First-principles data

Within PET-OMat-S (machine-learned potential), PtNiGeSi in P21/m is found to have a mean atomic volume of 15 A^3/atom.
Within r2SCAN, Li2GaPTe(1 1 0) in P4/mmm (t_film = 10.2 Å) (remark: doubtful: it includes the strain energy of another functional's geometry) is found to have a surface energy of 0.3 J/m².
Cr2CO(11-20) in P-6m2 (t_film = 6.8 Å) was studied in PBE (remark: doubtful), where its surface energy equals 2.0 J/m².
Within MACE-MPA-0+D3(BJ) (machine-learned potential), ordered In0.5Ga0.5N in R3m is found to have a mean atomic volume of 13 A^3/atom.